First-principles data

Calculations on Zr$_5$CuPb$_3$ (space group No. 193) (-0.5% (0001) biaxial strain) with MACE-MPA-0 (machine-learned potential) yield an energy relative to the unstrained structure of 0.921 meV per atom and a direction-averaged in-plane stress σ$_{ip}$ (positive for tension) of -1.319 GPa.
Calculations on BaFe$_2$S$_3$ (space group No. 63) (uniaxial [100] strain of -0.75%) with PET-MAD-S 1.6 (machine-learned potential) yield an energy relative to the unstrained structure of 0.233 meV per atom and an applied uniaxial stress (σ > 0 for tension) of -0.504 GPa.
With PET-OMat-S (machine-learned potential), we obtain for Ru3Pt (space group Pmm2) (+1.6% uniaxial strain along [010]) an energy relative to the unstrained structure of 4.423 meV per atom and an applied uniaxial stress (σ > 0 for tension) of 6.266 GPa.
Calculations on ordered ZnS$_{0.5}$Se$_{0.5}$ (space group No. 115) (uniaxial [001] strain of +2.4%) with PET-OMat-S (machine-learned potential) yield an energy relative to the unstrained structure of 2.033 meV per atom and an applied uniaxial stress (σ > 0 for tension) of 1.280 GPa.
With PET-MAD-S 1.6 (machine-learned potential), we obtain for a two-dimensional crystal of InSbTe$_3$ (in-plane strain: -3%, biaxial) an energy relative to the unstrained structure of 14.97 meV per atom and a mean in-plane stress (σ$_{xx}$ + σ$_{yy}$)/2 (negative in compression) of -2.659 N/m.
Calculations on Ag$_3$Cu$_3$Sn$_2$ (space group No. 25) (-0.75% (100) biaxial strain) with r²SCAN (remark: doubtful) yield an energy relative to the unstrained structure of 0.611 meV per atom.
With PET-OMat-S (machine-learned potential), we obtain for Nb5N6 (space group P63/mcm) (+1.5% biaxial strain in the (11-20) plane) an energy relative to the unstrained structure of 7.888 meV per atom and a direction-averaged in-plane stress σ$_{ip}$ (positive for tension) of 7.272 GPa.
With PET-OMAD-S (machine-learned potential), we obtain for ScTaInC (space group P63mc) (+1.6% biaxial strain in the (0001) plane) an energy relative to the unstrained structure of 6.483 meV per atom and a direction-averaged in-plane stress σ$_{ip}$ (positive for tension) of 3.905 GPa.
Calculations on D022 TaAl$_3$ (uniaxial [001] strain of -1%) with EAM (force field) yield an energy relative to the unstrained structure of 0.234 meV per atom and an applied uniaxial stress (σ > 0 for tension) of -0.429 GPa.
With MACE-MPA-0 (machine-learned potential), we obtain for Ge3C (space group P-4m2) (+1.2% biaxial strain in the (110) plane) an energy relative to the unstrained structure of 1.977 meV per atom and a direction-averaged in-plane stress σ$_{ip}$ (positive for tension) of 1.538 GPa.
With CHGNet 0.3.0+D3(BJ) (machine-learned potential), we obtain for zinc-blende InSb (space group F-43m) (+1.6% uniaxial strain along [111], other dimensions held) an energy relative to the unstrained structure of 1.299 meV per atom and an applied uniaxial stress (σ > 0 for tension) of 0.679 GPa.
With MACE-MPA-0 (machine-learned potential), we obtain for TiInN$_2$ (space group No. 12) (uniaxial [010] strain of -0.5%) an energy relative to the unstrained structure of 0.198 meV per atom and an applied uniaxial stress (σ > 0 for tension) of -1.151 GPa.
Calculations on SiGe (space group P-3m1) (-2.4% biaxial strain in the (0001) plane) with GFN1-xTB (tight binding) yield an energy relative to the unstrained structure of 14.80 meV per atom and a direction-averaged in-plane stress σ$_{ip}$ (positive for tension) of -4.386 GPa.
Calculations on VSiC$_2$ (space group No. 156) (+1.6% equibiaxial strain in (0001), other strain components zero) with PBEsol (remark: doubtful) yield an energy relative to the unstrained structure of 8.277 meV per atom.
Calculations on R8 Ge (+0.8% (0001) biaxial strain) with PBE yield an energy relative to the unstrained structure of 1.087 meV per atom and a direction-averaged in-plane stress σ$_{ip}$ (positive for tension) of 0.997 GPa.
With PBE, we obtain for ilmenite-type ZnSiO3 (space group R-3) (-0.75% uniaxial strain along [1-100]) an energy relative to the unstrained structure of 0.493 meV per atom and an applied uniaxial stress (σ > 0 for tension) of -2.210 GPa.
With GFN1-xTB (tight binding), we obtain for CoNiSi$_4$ (space group No. 123) (uniaxial [100] strain of -0.75%) an energy relative to the unstrained structure of 0.337 meV per atom and an applied uniaxial stress (σ > 0 for tension) of -0.804 GPa.
With PET-OMat-S (machine-learned potential), we obtain for ZnGeO$_3$ (space group No. 15) (uniaxial [001] strain of +2.4%) an energy relative to the unstrained structure of 1.704 meV per atom and an applied uniaxial stress (σ > 0 for tension) of 1.784 GPa.
Calculations on a two-dimensional crystal of LuTaS$_2$Se$_2$ (in-plane strain: +1%, biaxial) with SevenNet-0 (machine-learned potential) yield an energy relative to the unstrained structure of 1.487 meV per atom and a mean in-plane stress (σ$_{xx}$ + σ$_{yy}$)/2 (negative in compression) of 0.569 N/m.
Calculations on Zn2Sc3AlO8 (space group R-3m) (-1% biaxial strain in the (0001) plane) with PBEsol yield an energy relative to the unstrained structure of 2.646 meV per atom and a direction-averaged in-plane stress σ$_{ip}$ (positive for tension) of -3.519 GPa.
With SevenNet-0 (machine-learned potential), we obtain for MgLi$_2$ (space group No. 227) (+2% equibiaxial strain in (001), other strain components zero) an energy relative to the unstrained structure of 2.693 meV per atom and a direction-averaged in-plane stress σ$_{ip}$ (positive for tension) of 1.045 GPa.
With PET-OMat-S (machine-learned potential), we obtain for HfSn$_3$O$_8$ (space group No. 47) (+3% (010) biaxial strain) an energy relative to the unstrained structure of 30.96 meV per atom and a direction-averaged in-plane stress σ$_{ip}$ (positive for tension) of 12.23 GPa.
Calculations on W$_2$MoO$_9$ (space group No. 65) (uniaxial [100] strain of -2%) with PBE (remark: doubtful) yield an energy relative to the unstrained structure of 7.123 meV per atom.
With PET-OMat-S (machine-learned potential), we obtain for BeGeP2 (space group I-42d) (+3% uniaxial strain along [001], other dimensions held) an energy relative to the unstrained structure of 7.238 meV per atom and an applied uniaxial stress (σ > 0 for tension) of 4.294 GPa.